Simulation summary

With r²SCAN+rVV10, we obtain for LaI5 (P21/m) an electron effective mass for density of states calculations of 3.21 m_0, a smallest principal value of the conduction-band effective mass tensor of 0.57 m_0, a largest principal value of the conduction-band effective mass tensor of 22.17 m_0, a splitting between the lowest and next conduction bands at the conduction band minimum of 1.34 eV, a m*_DOS,h of 1.28 m_0 and a m_h* along the lightest direction of 0.33 m_0.
Calculations on LiBaSb (P-6m2) with r²SCAN+rVV10 yield an electron effective mass for density of states calculations of 1.24 m_0, a smallest principal value of the conduction-band effective mass tensor of 0.37 m_0, a largest principal value of the conduction-band effective mass tensor of 1.01 m_0, a splitting between the lowest and next conduction bands at the conduction band minimum of 0.19 eV, a m*_DOS,h of 0.64 m_0 and a m_h* along the lightest direction of 0.13 m_0.
Calculations on beta-CdIn2Se4 (I-4) with r²SCAN+rVV10 yield an electron effective mass for density of states calculations of 0.15 m_0, a smallest principal value of the conduction-band effective mass tensor of 0.14 m_0, a largest principal value of the conduction-band effective mass tensor of 0.18 m_0, a splitting between the lowest and next conduction bands at the conduction band minimum of 1.80 eV, a m*_DOS,h of 1.69 m_0 and a m_h* along the lightest direction of 0.76 m_0. Experiment gives CdIn2Se4 (α, P-42m) an electron mass of 0.15 m_e (300 K, thermoelectric power).
With r²SCAN+rVV10, we obtain for tetragonal Cr1 I1 Te1 (I41md) an electron effective mass for density of states calculations of 0.99 m_0, a smallest principal value of the conduction-band effective mass tensor of 0.57 m_0, a largest principal value of the conduction-band effective mass tensor of 0.75 m_0, a splitting between the lowest and next conduction bands at the conduction band minimum of 0.02 eV, a m*_DOS,h of 1.44 m_0 and a m_h* along the lightest direction of 1.10 m_0.
With r2SCAN, we obtain for tetragonal HgMoO4 (mercury molybdenum oxide) (I41/a) an electron effective mass for density of states calculations of 0.96 m_0, a smallest principal value of the conduction-band effective mass tensor of 0.52 m_0, a largest principal value of the conduction-band effective mass tensor of 0.93 m_0, a splitting between the lowest and next conduction bands at the conduction band minimum of 0.57 eV, a m*_DOS,h of 7.86 m_0 and a m_h* along the lightest direction of 2.68 m_0.
Calculations on monoclinic Tl2SrHfS4 (thallium strontium hafnium sulfide) (C2/c) with r²SCAN+rVV10 yield an electron effective mass for density of states calculations of 2.00 m_0, a smallest principal value of the conduction-band effective mass tensor of 0.79 m_0, a largest principal value of the conduction-band effective mass tensor of 3.40 m_0, a splitting between the lowest and next conduction bands at the conduction band minimum of 0.09 eV, a m*_DOS,h of 0.38 m_0 and a m_h* along the lightest direction of 0.20 m_0.
With r2SCAN, we obtain for orthorhombic As2 Ga2 K2 O7 (Imm2) an electron effective mass for density of states calculations of 2.71 m_0, a smallest principal value of the conduction-band effective mass tensor of 0.95 m_0, a largest principal value of the conduction-band effective mass tensor of 6.48 m_0, a splitting between the lowest and next conduction bands at the conduction band minimum of 0.94 eV, a m*_DOS,h of 7.27 m_0 and a m_h* along the lightest direction of 0.84 m_0.
Calculations on PtBr2 (Pnnm) with r²SCAN+D4 yield an electron effective mass for density of states calculations of 1.60 m_0, a minimum CB to CB+1 separation ΔE_min around the CBM of 0.46 eV, a smallest principal value of the conduction-band effective mass tensor of 0.34 m_0, a largest principal value of the conduction-band effective mass tensor of 4.21 m_0, a splitting between the lowest and next conduction bands at the conduction band minimum of 0.74 eV and a m*_DOS,h of 1.97 m_0.
With r²SCAN+rVV10, we obtain for monoclinic TlAg3Se2 (thallium silver selenide) (C2/m) an electron effective mass for density of states calculations of 0.48 m_0, a smallest principal value of the conduction-band effective mass tensor of 0.20 m_0, a largest principal value of the conduction-band effective mass tensor of 0.79 m_0, a splitting between the lowest and next conduction bands at the conduction band minimum of 0.42 eV, a m*_DOS,h of 2.38 m_0 and a m_h* along the lightest direction of 0.35 m_0.
Calculations on rhombohedral Cl1 I1 In2 (R-3m) with r²SCAN+rVV10 yield an electron effective mass for density of states calculations of 0.32 m_0, a smallest principal value of the conduction-band effective mass tensor of 0.31 m_0, a largest principal value of the conduction-band effective mass tensor of 0.35 m_0, a splitting between the lowest and next conduction bands at the conduction band minimum of 0.96 eV, a m*_DOS,h of 0.66 m_0 and a m_h* along the lightest direction of 0.27 m_0.
Calculations on monoclinic Br2 Nb1 O4 Ta1 (P21/m) with r²SCAN+rVV10 yield an electron effective mass for density of states calculations of 1.23 m_0, a smallest principal value of the conduction-band effective mass tensor of 0.30 m_0, a splitting between the lowest and next conduction bands at the conduction band minimum of 0.28 eV, a m*_DOS,h of 3.60 m_0, a m_h* along the lightest direction of 0.97 m_0 and a m_h* along the heaviest direction of 6.73 m_0.
With r²SCAN+rVV10, we obtain for FeGa2Te4 (I-4) an electron effective mass for density of states calculations of 1.35 m_0, a smallest principal value of the conduction-band effective mass tensor of 1.00 m_0, a largest principal value of the conduction-band effective mass tensor of 1.75 m_0, a splitting between the lowest and next conduction bands at the conduction band minimum of 0.54 eV, a m*_DOS,h of 5.22 m_0 and a m_h* along the lightest direction of 2.34 m_0.
With r²SCAN+rVV10, we obtain for tetragonal Ga2 S2 Te1 (I41md) an electron effective mass for density of states calculations of 1.07 m_0, a smallest principal value of the conduction-band effective mass tensor of 0.42 m_0, a largest principal value of the conduction-band effective mass tensor of 0.45 m_0, a splitting between the lowest and next conduction bands at the conduction band minimum of 0.99 eV, a m*_DOS,h of 7.42 m_0 and a m_h* along the lightest direction of 2.16 m_0.
With r2SCAN, we obtain for rhombohedral Li8SnO6 (lithium tin oxide) (R-3) an electron effective mass for density of states calculations of 0.63 m_0, a smallest principal value of the conduction-band effective mass tensor of 0.58 m_0, a largest principal value of the conduction-band effective mass tensor of 0.68 m_0, a splitting between the lowest and next conduction bands at the conduction band minimum of 3.77 eV, a m*_DOS,h of 11.12 m_0 and a m_h* along the lightest direction of 2.45 m_0.
With r²SCAN+rVV10, we obtain for anti-K2NiF4-type Ba4As2O an electron effective mass for density of states calculations of 0.33 m_0, a smallest principal value of the conduction-band effective mass tensor of 0.22 m_0, a largest principal value of the conduction-band effective mass tensor of 0.84 m_0, a splitting between the lowest and next conduction bands at the conduction band minimum of 0.62 eV, a m*_DOS,h of 0.99 m_0 and a m_h* along the lightest direction of 0.32 m_0.
With r²SCAN+rVV10, we obtain for hexagonal As1 Hg3 I1 Se4 (P63mc) an electron effective mass for density of states calculations of 0.41 m_0, a smallest principal value of the conduction-band effective mass tensor of 0.19 m_0, a largest principal value of the conduction-band effective mass tensor of 0.61 m_0, a splitting between the lowest and next conduction bands at the conduction band minimum of 0.69 eV, a m*_DOS,h of 5.65 m_0 and a m_h* along the lightest direction of 0.70 m_0.
Calculations on trigonal Ca1 H4 I2 Si2 (P3m1) with r2SCAN yield an electron effective mass for density of states calculations of 0.46 m_0, a smallest principal value of the conduction-band effective mass tensor of 0.12 m_0, a splitting between the lowest and next conduction bands at the conduction band minimum of 1.62 eV, a m*_DOS,h of 1.67 m_0, a m_h* along the lightest direction of 0.37 m_0 and an energy separation between the highest and second-highest valence bands at the VBM k-point of 0.00 eV.
With r2SCAN, we obtain for tetragonal Bi2CdTa2O9 (bismuth cadmium tantalum oxide) (I4/mmm) an electron effective mass for density of states calculations of 0.46 m_0, a smallest principal value of the conduction-band effective mass tensor of 0.34 m_0, a largest principal value of the conduction-band effective mass tensor of 1.05 m_0, a splitting between the lowest and next conduction bands at the conduction band minimum of 0.78 eV, a m*_DOS,h of 6.61 m_0 and a m_h* along the lightest direction of 1.87 m_0.
With r²SCAN+rVV10, we obtain for Ge3As2Te6 (R-3m) an electron effective mass for density of states calculations of 0.75 m_0, a smallest principal value of the conduction-band effective mass tensor of 0.09 m_0, a largest principal value of the conduction-band effective mass tensor of 0.45 m_0, a splitting between the lowest and next conduction bands at the conduction band minimum of 0.28 eV, a m*_DOS,h of 0.28 m_0 and a m_h* along the lightest direction of 0.14 m_0.
With r²SCAN+rVV10, we obtain for Pd2ICl3 (P1) an electron effective mass for density of states calculations of 1.00 m_0, a smallest principal value of the conduction-band effective mass tensor of 0.38 m_0, a largest principal value of the conduction-band effective mass tensor of 1.19 m_0, a splitting between the lowest and next conduction bands at the conduction band minimum of 0.50 eV, a m*_DOS,h of 1.48 m_0 and a m_h* along the lightest direction of 0.65 m_0.
With r2SCAN, we obtain for tetragonal Ra2SnO4 (radium tin oxide) (I4/mmm) an electron effective mass for density of states calculations of 0.32 m_0, a smallest principal value of the conduction-band effective mass tensor of 0.32 m_0, a largest principal value of the conduction-band effective mass tensor of 0.33 m_0, a splitting between the lowest and next conduction bands at the conduction band minimum of 1.66 eV, a m*_DOS,h of 4.18 m_0 and a m_h* along the lightest direction of 1.25 m_0.
With r²SCAN+rVV10, we obtain for orthorhombic Al1 P1 S2 Zn2 (Imm2) an electron effective mass for density of states calculations of 0.68 m_0, a smallest principal value of the conduction-band effective mass tensor of 0.35 m_0, a largest principal value of the conduction-band effective mass tensor of 0.48 m_0, a splitting between the lowest and next conduction bands at the conduction band minimum of 0.89 eV, a m*_DOS,h of 1.15 m_0 and a m_h* along the lightest direction of 0.25 m_0.
With r2SCAN, we obtain for orthorhombic Bi1 I1 S1 (Pnma) an electron effective mass for density of states calculations of 1.45 m_0, a lowest eigenvalue of the electron effective-mass tensor at the r2SCAN level of 0.30 m_0, a largest principal value of the conduction-band effective mass tensor of 1.12 m_0, a splitting between the lowest and next conduction bands at the conduction band minimum of 0.14 eV, a m*_DOS,h of 2.28 m_0 and a m_h* along the lightest direction of 0.74 m_0.
Calculations on trigonal BaAg2S2 (barium silver sulfide) (P-3m1) with r²SCAN+rVV10 yield an electron effective mass for density of states calculations of 0.21 m_0, a smallest principal value of the conduction-band effective mass tensor of 0.21 m_0, a largest principal value of the conduction-band effective mass tensor of 0.24 m_0, a splitting between the lowest and next conduction bands at the conduction band minimum of 1.78 eV, a m*_DOS,h of 1.53 m_0 and a m_h* along the lightest direction of 0.69 m_0.